Calculated properties

BOS in P1 by r2SCAN + spin-orbit coupling → VB spin splitting 0.00 meV, energy separation of the spin-split conduction bands 0.00 meV
KTl3In2Br6 in C2/m by r2SCAN + spin-orbit coupling → VB spin splitting 0.00 meV, spin-splitting coefficient αVB 0.00 eV Å, energy separation of the spin-split conduction bands 0.00 meV, coefficient α of the linear-in-k spin splitting in the conduction band 0.00 eV Å
Na2AgBr3 in Immm by r2SCAN + spin-orbit coupling → VB spin splitting 0.00 meV, spin-splitting coefficient αVB 0.00 eV Å, energy separation of the spin-split conduction bands 0.00 meV, coefficient α of the linear-in-k spin splitting in the conduction band 0.00 eV Å
C15H15BrO3 in P21 by r2SCAN + spin-orbit coupling → VB spin splitting 1 meV, energy separation of the spin-split conduction bands 0.00 meV
SbOF3 in P212121 by r2SCAN + spin-orbit coupling → VB spin splitting 1 meV, energy separation of the spin-split conduction bands 0.00 meV
C3H10N2TeZn in Pbcm by r2SCAN + spin-orbit coupling → VB spin splitting 0.00 meV, spin-splitting coefficient αVB 0.00 eV Å, energy separation of the spin-split conduction bands 0.00 meV, coefficient α of the linear-in-k spin splitting in the conduction band 0.00 eV Å
Cs2CaSnBr6 in Fm-3m by r2SCAN + spin-orbit coupling → VB spin splitting 0.00 meV, spin-splitting coefficient αVB 0.00 eV Å, energy separation of the spin-split conduction bands 0.00 meV, coefficient α of the linear-in-k spin splitting in the conduction band 0.00 eV Å
monoclinic LaVO4 by r2SCAN + spin-orbit coupling → VB spin splitting 0.00 meV, spin-splitting coefficient αVB 0.00 eV Å, energy separation of the spin-split conduction bands 0.00 meV, coefficient α of the linear-in-k spin splitting in the conduction band 0.00 eV Å
Si2H2S3 in P-421c by r2SCAN + spin-orbit coupling → VB spin splitting 0.00 meV, energy separation of the spin-split conduction bands 0.00 meV
PbAt2 in P63mc by r2SCAN + spin-orbit coupling → VB spin splitting 5 meV, spin-splitting coefficient αVB 0.33 eV Å, energy separation of the spin-split conduction bands 3 meV, coefficient α of the linear-in-k spin splitting in the conduction band 0.34 eV Å
Ba3Al2As4 in C2/c by r2SCAN + spin-orbit coupling → VB spin splitting 0.00 meV, spin-splitting coefficient αVB 0.00 eV Å, energy separation of the spin-split conduction bands 0.00 meV, coefficient α of the linear-in-k spin splitting in the conduction band 0.00 eV Å
C7H7BN2O in P21/c by r2SCAN + spin-orbit coupling → VB spin splitting 0.00 meV, spin-splitting coefficient αVB 0.00 eV Å, energy separation of the spin-split conduction bands 0.00 meV, coefficient α of the linear-in-k spin splitting in the conduction band 0.00 eV Å
Rb2XeF8 in Imm2 by r2SCAN + spin-orbit coupling → VB spin splitting 2 meV, energy separation of the spin-split conduction bands 20 meV, coefficient α of the linear-in-k spin splitting in the conduction band 0.16 eV Å
Sr3SnH2 in Cmcm by r2SCAN + spin-orbit coupling → VB spin splitting 0.00 meV, spin-splitting coefficient αVB 0.00 eV Å, energy separation of the spin-split conduction bands 0.00 meV, coefficient α of the linear-in-k spin splitting in the conduction band 0.00 eV Å
Ti2ON2 in P1 by r2SCAN + spin-orbit coupling → VB spin splitting 4 meV, energy separation of the spin-split conduction bands 0.00 meV
C13H16N2O4 in P-1 by r2SCAN + spin-orbit coupling → VB spin splitting 0.00 meV, spin-splitting coefficient αVB 0.00 eV Å, energy separation of the spin-split conduction bands 0.00 meV, coefficient α of the linear-in-k spin splitting in the conduction band 0.00 eV Å